compound	space group	theory	result
orthorhombic Ca3Pt2P3	#63	r2SCAN	N(EF) with SOC 0.25 per eV per atom; spin-orbit-corrected cohesive energy E_coh 4.56 eV per atom
Mg8RuIr2	Immm	r2SCAN	N(EF) with SOC 0.34 per eV per atom; spin-orbit-corrected cohesive energy E_coh 3.17 eV per atom
hexagonal Zr4AuC2As	#187	r2SCAN	N(EF) with SOC 0.45 per eV per atom
monoclinic Hf2V4Cu3C3	#15	r2SCAN	N(EF) with SOC 0.68 per eV per atom; spin-orbit-corrected cohesive energy E_coh 5.90 eV per atom
triclinic platinum monoboride	#2	r2SCAN	N(EF) with SOC 0.20 per eV per atom; spin-orbit-corrected cohesive energy E_coh 5.80 eV per atom
monoclinic In2SnGeTe4	#10	r2SCAN+rVV10	N(EF) with SOC 0.41 per eV per atom
Pd2RhTe6	C2/m	r2SCAN+rVV10	N(EF) with SOC 0.35 per eV per atom
hexagonal Sn2TaNbS4	#187	r2SCAN	N(EF) with SOC 0.29 per eV per atom